Simulation summary

Calculations on Sc3GaN (space group Pm-3m) with r2SCAN yield a N 2p orbital occupancy per atom of 4.2 and an E$_F$-referenced center of mass of the occupied N 2p partial DOS of -4.65 eV. With r2SCAN, we obtain for Au$_2$Ca$_2$Ga$_3$In (space group Cm) a Ga 4s orbital occupancy per atom of 1.3, an E$_F$-referenced center of mass of the occupied Ga 4s partial DOS of -6.40 eV, a Ga 4p orbital occupancy per atom of 2.6 and an E$_F$-referenced center of mass of the occupied Ga 4p partial DOS of -2.96 eV. With r2SCAN, we obtain for CuNb$_{12}$Sn$_3$ (space group Pmmm) a Nb 4d orbital occupancy per atom of 4.3, an E$_F$-referenced center of mass of the occupied Nb 4d partial DOS of -1.88 eV, a Cu 3d orbital occupancy per atom of 9.6, an E$_F$-referenced center of mass of the occupied Cu 3d partial DOS of -3.29 eV, a Sn 5s orbital occupancy per atom of 1.2 and an E$_F$-referenced center of mass of the occupied Sn 5s partial DOS of -8.45 eV. Calculations on InAl2SnS6 (space group C2/c) with r2SCAN yield a Sn 5p orbital occupancy per atom of 1.8, a S 3p orbital occupancy per atom of 4.7 and an E$_F$-referenced center of mass of the occupied S 3p partial DOS of -3.65 eV. With r2SCAN, we obtain for Au$_3$Th$_2$Zn (space group Imm2) a Zn 3d orbital occupancy per atom of 9.9 and an E$_F$-referenced center of mass of the occupied Zn 3d partial DOS of -7.64 eV. With r2SCAN+rVV10, we obtain for BaTiSe3 (space group P63/mmc) a Ba 5p orbital occupancy per atom of 6.0, an E$_F$-referenced center of mass of the occupied Ba 5p partial DOS of -13.28 eV, a Ti 3d orbital occupancy per atom of 2.7, an E$_F$-referenced center of mass of the occupied Ti 3d partial DOS of -2.81 eV, a Se 4p orbital occupancy per atom of 4.8 and an E$_F$-referenced center of mass of the occupied Se 4p partial DOS of -2.56 eV. With r2SCAN, we obtain for IrSc$_2$Si$_3$ (space group Cm) a Sc 3d orbital occupancy per atom of 2.0, an E$_F$-referenced center of mass of the occupied Sc 3d partial DOS of -2.32 eV, an Ir 5d orbital occupancy per atom of 8.1, an E$_F$-referenced center of mass of the occupied Ir 5d partial DOS of -3.60 eV, a Si 3p orbital occupancy per atom of 2.9 and an E$_F$-referenced center of mass of the occupied Si 3p partial DOS of -4.12 eV. With r2SCAN+rVV10, we obtain for ScCr2Te4 (space group C2/m) a Sc 3d orbital occupancy per atom of 1.8, an E$_F$-referenced center of mass of the occupied Sc 3d partial DOS of -2.85 eV, a Cr 3d orbital occupancy per atom of 4.9, an E$_F$-referenced center of mass of the occupied Cr 3d partial DOS of -2.44 eV, a Te 5s orbital occupancy per atom of 1.8 and an E$_F$-referenced center of mass of the occupied Te 5s partial DOS of -11.67 eV. Calculations on GaMgPt$_4$Sc$_2$ (space group R$\bar{3}$m) with r2SCAN yield a Ga 4p orbital occupancy per atom of 2.5 and an E$_F$-referenced center of mass of the occupied Ga 4p partial DOS of -4.03 eV. Calculations on BiK$_3$Sc$_2$Se$_6$ (space group C2/m) with r2SCAN+rVV10 yield a Se 4p orbital occupancy per atom of 4.9 and an occupied Se 4p band center relative to the valence band maximum of -1.76 eV. Calculations on AsLiMoO$_6$ (space group Pna2$_1$) with r2SCAN yield an O 2p orbital occupancy per atom of 4.8 and an occupied O 2p band center relative to the valence band maximum of -2.32 eV. With r2SCAN, we obtain for Fe$_3$MnSc$_2$ (space group P6$_3$/mmc) a Sc 3d orbital occupancy per atom of 2.0, an E$_F$-referenced center of mass of the occupied Sc 3d partial DOS of -1.71 eV, a Mn 3d orbital occupancy per atom of 5.7, an E$_F$-referenced center of mass of the occupied Mn 3d partial DOS of -2.68 eV, a Fe 3d orbital occupancy per atom of 6.8 and an E$_F$-referenced center of mass of the occupied Fe 3d partial DOS of -2.28 eV. Calculations on Br$_{12}$K$_3$RbZn$_4$ (space group R32) with r2SCAN+rVV10 yield a Rb 4p orbital occupancy per atom of 6.0, an occupied Rb 4p band center relative to the valence band maximum of -9.13 eV, a K 3p orbital occupancy per atom of 6.0, an occupied K 3p band center relative to the valence band maximum of -11.56 eV, a Zn 3d orbital occupancy per atom of 10 and an occupied Zn 3d band center relative to the valence band maximum of -5.32 eV. With r2SCAN, we obtain for BiCdNaO$_4$ (space group Imma) a Bi 6s orbital occupancy per atom of 1.0, an occupied Bi 6s band center relative to the valence band maximum of -8.83 eV, a Bi 6p orbital occupancy per atom of 1.1, an occupied Bi 6p band center relative to the valence band maximum of -3.83 eV, a Cd 4d orbital occupancy per atom of 9.9 and an occupied Cd 4d band center relative to the valence band maximum of -6.26 eV. With r2SCAN+rVV10, we obtain for C$_2$I$_3$La$_3$ (space group C222$_1$) a La 5d orbital occupancy per atom of 2.0, a La 4f orbital occupancy per atom of 0.2, an occupied La 4f band center relative to the valence band maximum of -2.42 eV, a C 2p orbital occupancy per atom of 3.0, an occupied C 2p band center relative to the valence band maximum of -3.80 eV and an I 5p orbital occupancy per atom of 5.2. Calculations on Mn2Ta2O7 (space group C2/m) with r2SCAN+U yield a Mn 3d orbital occupancy per atom of 5.1, an occupied Mn 3d band center relative to the valence band maximum of -2.17 eV, a Ta 5d orbital occupancy per atom of 2.4, an occupied Ta 5d band center relative to the valence band maximum of -4.73 eV, an O 2p orbital occupancy per atom of 5.0 and an occupied O 2p band center relative to the valence band maximum of -3.60 eV. Calculations on AuCa$_5$Pd$_2$ (space group I4/mcm) with r2SCAN yield a Pd 4d orbital occupancy per atom of 9.7, an E$_F$-referenced center of mass of the occupied Pd 4d partial DOS of -3.01 eV, an Au 5d orbital occupancy per atom of 9.9 and an E$_F$-referenced center of mass of the occupied Au 5d partial DOS of -4.56 eV. Calculations on Ba$_2$LuO$_6$U (space group Fm$\bar{3}$m) with r2SCAN+U yield a Ba 5p orbital occupancy per atom of 5.9, an occupied Ba 5p band center relative to the valence band maximum of -12.55 eV, a Lu 5d orbital occupancy per atom of 1.2, an occupied Lu 5d band center relative to the valence band maximum of -3.61 eV, a Lu 4f orbital occupancy per atom of 14 and an occupied Lu 4f band center relative to the valence band maximum of -2.52 eV. With r2SCAN+rVV10, we obtain for ClHgIIn$_2$ (space group C2/m) a Hg 5d orbital occupancy per atom of 10, an occupied Hg 5d band center relative to the valence band maximum of -6.49 eV, an In 5s orbital occupancy per atom of 1.8, an occupied In 5s band center relative to the valence band maximum of -3.57 eV, an In 5p orbital occupancy per atom of 1.2 and an I 5p orbital occupancy per atom of 5.2. With r2SCAN+rVV10, we obtain for CoCrTe$_4$ (space group P2/m) a Co 3d orbital occupancy per atom of 8.0, an E$_F$-referenced center of mass of the occupied Co 3d partial DOS of -1.60 eV, a Cr 3d orbital occupancy per atom of 5.0, an E$_F$-referenced center of mass of the occupied Cr 3d partial DOS of -1.94 eV, a Te 5s orbital occupancy per atom of 1.9 and an E$_F$-referenced center of mass of the occupied Te 5s partial DOS of -11.24 eV. With r2SCAN, we obtain for Nb$_2$TaTi (space group P4/mmm) a Ti 3d orbital occupancy per atom of 2.8, an E$_F$-referenced center of mass of the occupied Ti 3d partial DOS of -1.23 eV, a Ta 5d orbital occupancy per atom of 4.0, an E$_F$-referenced center of mass of the occupied Ta 5d partial DOS of -1.64 eV, a Nb 4d orbital occupancy per atom of 4.4 and an E$_F$-referenced center of mass of the occupied Nb 4d partial DOS of -1.65 eV. Calculations on Cr$_3$P (space group Pm$\bar{3}$n) with r2SCAN yield a Cr 3d orbital occupancy per atom of 5.3, an E$_F$-referenced center of mass of the occupied Cr 3d partial DOS of -2.80 eV, a P 3p orbital occupancy per atom of 3.6 and an E$_F$-referenced center of mass of the occupied P 3p partial DOS of -6.16 eV. With r2SCAN, we obtain for KCO2N6 (space group P-1) a N 2p orbital occupancy per atom of 2.9 and an occupied N 2p band center relative to the valence band maximum of -4.47 eV. Calculations on GeNiSc$_2$Si (space group C2/m) with r2SCAN yield a Sc 3d orbital occupancy per atom of 1.9, an E$_F$-referenced center of mass of the occupied Sc 3d partial DOS of -2.04 eV, a Ni 3d orbital occupancy per atom of 8.9, an E$_F$-referenced center of mass of the occupied Ni 3d partial DOS of -2.33 eV, a Ge 4s orbital occupancy per atom of 1.4 and an E$_F$-referenced center of mass of the occupied Ge 4s partial DOS of -9.04 eV.